When the gas-phase ion-pair dissociation e⁻ + BCl3(NH3) → BCl2(NH3)⁺ + Cl⁻ + e⁻ is calculated with r²SCAN-D4//ωB97X-D3(BJ) (remark: not checked against measurements), the thermochemical threshold Eth(0 K) is 6.95 eV.

We ran ωB97M-V//ωB97X-D3(BJ) on the gas-phase dissociative electron attachment e⁻ + MoCl2(CO)3 → MoCl(CO)3 + Cl⁻ (remark: not checked against measurements; a ground state's spin is unsure) and found that its thermochemical threshold Eth(0 K) is -0.51 eV.

When the asymmetric 48.9° grain boundary (1 -4 0)/(-10 -2 7) (Σ51) in bcc Nb is calculated with r²SCAN (remark: may depend on the cell's size), the excess volume per unit area is 0.15 Å and the shortest Nb–Nb interatomic distance is 2.52 Å.

We ran LDA on a parallel-oriented MoS2 bilayer during a lateral shift of its top layer from AbA BcB to AbA CaC stacking (at +1% biaxial strain, sites lettered from the bottom, anions in capitals) (remark: the same calculation in r2SCAN+rVV10 missed its lab check) and found that its shear domain wall width (Frenkel-Kontorova model) is 3.37 nm.

We ran ωB97M-V//r²SCAN+rVV10 on the reaction N-H* + HfCp(NMe2)3 → N-Hf(C5H5)(NMe2)2* + HNMe2 (first ligand exchange) on β-Si3N4 (0001) surface with NH2 and NH densities of 6.0 and 6.0 nm⁻², respectively (1.50 nm² cell) (remark: r2SCAN+rVV10 missed its lab check on barriers) and found that its energy barrier measured from the adsorbed state is 1.19 eV, its ETS relative to separated reactants is 0.26 eV and its Eb,rev referenced to the adsorbed products is 0.43 eV.

We ran B3LYP-D4/C-PCM on the second intermediate in the aqueous cleavage of the Si-O bond of Si(NH2)2(OH)-OSiH3 (a cluster model of silicon oxynitride) by HF with H3O⁺ (3 further explicit waters, etchant at 1 mol/L, its parts already together, associative path; at this point: adduct) and found that its Si-O bond distance (bond to the leaving group) is 1.625 Å, its Si-F bond length (entering group) is 1.635 Å and its angle subtended at the central atom by the added group and the leaving group is 118 degrees.

We ran HSE06 on r²SCAN geometries on an O atom (bonded to 2 In, 1 Ga and 1 Zn; to 1 In, 1 Ga and 1 Zn without the defect; 3.07 Å from the defect) at interstitial H (charge -1; as a hydroxyl; nearest metals Zn at 2.6 Å, Ga at 2.6 Å, In at 2.8 Å, Ga at 2.9 Å and Zn at 3.3 Å) in a-InGaZnO (In:Ga:Zn = 3:2:1) (remark: such values missed their lab check; a learned potential made the glass; metals trap two of the electrons, and in HSE06 such forms are almost never as stable as charge +1; includes a lasting rearrangement of the glass) and found that its C_Q(¹⁷O) is 3.29 MHz.

When CH2C* → CH2* + C* on Si-terminated TiSi2(111) in the C54 structure is calculated with harmonic transition-state theory on rev-vdW-DF2 (remark: this method missed its lab check on barriers), the log₁₀ of the forward rate constant kf (s⁻¹) at 200 °C is 0.1, the log₁₀ of the forward rate constant kf (s⁻¹) at 300 °C is 2.3 and the log₁₀ of the forward rate constant kf (s⁻¹) at 400 °C is 4.0.